ordered Sr₀.₂₅Ca₀.₇₅Se (space group Cmmm, #65) by r2SCAN+rVV10 → nearest neighbours (Ca–Se) 2.94 Å, nearest neighbours (Sr–Se) 3.05 Å
palladium gold tin antimonide (PdAu₂Sn₂Sb₂) (space group C2/m, #12) by r2SCAN → elastic constant (C11) 131 GPa, elastic constant (C12) 61.4 GPa, elastic constant (C13) 60.7 GPa, elastic constant (C22) 117 GPa, elastic constant (C23) 79.0 GPa, elastic constant (C33) 124 GPa
ScZrMnSi2 (space group C2/m) by r2SCAN → shear modulus 89.0 GPa, Young's modulus 214 GPa, Poisson ratio 0.20, density 4.87 g/cm³, hydrostatic bulk modulus 119 GPa, universal anisotropy index 0.10
bismuth manganese chromium oxide (BiMnCrO₆) (space group P4₂nm, #102) by r2SCAN+U → electron density of states mass 0.60 m_e, effective density of conduction states at 300 K 1.2e+19 per cm³, distance to the next conduction band of its spin 0.92 eV, hole mass 3.6 m_e, hole density of states mass 5.1 m_e, effective density of valence states at 300 K 2.9e+20 per cm³
rubidium platinum phosphide (Rb₄PtP₂) (space group R-3m, #166) by r2SCAN+rVV10 → mean electron mass 1.70 m_e
WAs₂O₈ (space group C2/m, #12) by r2SCAN+rVV10 → computed band gap 3.00 eV
Rb2Cu3ZnF12 (space group R-3m) by HSE06 → computed band gap 0.00 eV
BaSrCa2Se4 (space group P2/m) by r2SCAN+rVV10 → quadrupole coupling size (Sr) 9.79 MHz, highest NQR line (Sr) 1.61 MHz